Simulation summary

γ-MoBi2O6
functional: r2SCAN
remark: signs depend on the cell's orientation
d15 coefficient: 77.5 pC/N
d24 coefficient: -1.6 pC/N
d31 coefficient: 18.6 pC/N
d32 coefficient: -3.5 pC/N
d33 coefficient: 31.7 pC/N

Cr4GaAgS8 [F-43m, no. 216], for T = 300 K
functional: r2SCAN
lattice thermal conductivity: 9.4 W/(m·K)
lattice thermal conductivity without isotope scattering: 9.5 W/(m·K)
phonon thermal conductivity for a grain size of 100 nm: 3.9 W/(m·K)
thermal diffusivity due to phonons: 4.7 mm²/s
volumetric specific heat at constant volume: 1.99 MJ/(m³ K)
heat-capacity-weighted anharmonic phonon linewidth as a percentage of frequency: 0.76

15R-zinc sulfide, for T = 600 K
functional: r2SCAN
a-axis phonon thermal conductivity κph: 13 W/(m·K)
κL along b: 13 W/(m·K)
lattice thermal conductivity κl in the c direction: 13 W/(m·K)

BaAsS3 [P2_1/c, no. 14], mobile holes (h⁺)
functional: HSE06 + spin-orbit coupling
Seebeck coefficient at 600 K and a carrier concentration of 1e+18 cm⁻³: 757 uV/K
Seebeck coefficient at 600 K and a carrier concentration of 1e+19 cm⁻³: 558 uV/K
Seebeck coefficient at 600 K and a carrier concentration of 1e+20 cm⁻³: 360 uV/K
Seebeck coefficient at 600 K and a carrier concentration of 1e+21 cm⁻³: 160 uV/K

SnAu2BaSe4 [I222, no. 23]
functional: r²SCAN+rVV10 and r²SCAN
remark: signs depend on the cell's orientation
piezoelectric stress coefficient e14: -0.07 C m⁻²
piezoelectric stress coefficient e25: 0.08 C m⁻²
piezoelectric stress coefficient e36: -0.02 C m⁻²

LaAuO2 [Immm], at 300 K
functional: r2SCAN
lattice thermal conductivity: 9.7 W/(m·K)
lattice thermal conductivity without isotope scattering: 9.7 W/(m·K)
phonon thermal conductivity for a grain size of 100 nm: 5.2 W/(m·K)
thermal diffusivity due to phonons: 5.1 mm²/s
volumetric specific heat at constant volume: 1.89 MJ/(m³ K)
heat-capacity-weighted anharmonic phonon linewidth as a percentage of frequency: 1.8

NbCu3TeSe3 [R3m, no. 160]
functional: r2SCAN
volume: 23.6 Å³ per atom

V3S [I-42m, no. 121], for T = 300 K
functional: r2SCAN
3rd-order/2nd-order force ratio in percent for thermal displacements with classical statistics: 15
percentage of the inverse lifetime of heat-carrying phonons due to four-phonon collisions: 3
wave-like tunneling share of κL in percent: 3